compound; symmetry; system; theory; result
Rb2CdF2Cl2; P4/mmm; lattice parameters set to K2CdF2Cl2 values; r2SCAN+D3(BJ); "average nearest-neighbor distance ⟨d_NN⟩ 2.552 Å; average distance from the Rb site to its 8 nearest neighbors 3.100 Å"
Sc2GaAlN4; P3m1; lattice parameters set to In2GaAlN4 values; DFT (PBEsol); "average nearest-neighbor distance ⟨d_NN⟩ 2.007 Å; average distance from the Sc site to its 4 nearest neighbors 2.090 Å"
BiSbSe3; -; sheet, +2.4% biaxial strain in its plane; DFT (PBEsol); "average nearest-neighbor distance ⟨d_NN⟩ 2.868 Å; thickness between the outermost atoms 6.739 Å; shortest center-to-vertex distance in the Bi coordination polyhedron 2.856 Å; distance from bismuth to the furthest atom in its first coordination sphere 3.066 Å"
ordered Ge0.5Si0.5O2; C2221; ε = +2% along [001], all other strain components zero; DFT (PBEsol); "average nearest-neighbor distance ⟨d_NN⟩ 1.649 Å; shortest center-to-vertex distance in the O coordination polyhedron 1.630 Å; distance from oxygen to the furthest atom in its first coordination sphere 1.742 Å"
CdZn6O7; Imm2; +2.4% biaxial strain in (010), no Poisson relaxation; DFT (PBEsol); "average nearest-neighbor distance ⟨d_NN⟩ 2.015 Å; shortest center-to-vertex distance in the O coordination polyhedron 1.990 Å; distance from oxygen to the furthest atom in its first coordination sphere 2.210 Å"
ordered RuCl1.5Br1.5; Amm2; +2.4% biaxial strain in (001), no Poisson relaxation; rVV10; "average nearest-neighbor distance ⟨d_NN⟩ 2.459 Å; shortest center-to-vertex distance in the Ru coordination polyhedron 2.417 Å; distance from ruthenium to the furthest atom in its first coordination sphere 2.529 Å"
RuGe; P213; on the lattice of RuSi; DFT (PBE); "average nearest-neighbor distance ⟨d_NN⟩ 2.427 Å; average distance from the Ge site to its 13 nearest neighbors 2.725 Å"
MgCdGe2O6; Pmn21; lattice parameters set to MgCdSn2O6 values; DFT (PBEsol); "average nearest-neighbor distance ⟨d_NN⟩ 2.047 Å; average distance from the Ge site to its 6 nearest neighbors 2.025 Å"